First-principles data

LDA predicts that SiBC in P-6m2 has a calculated band gap E$_{g}$ of 0.00 eV.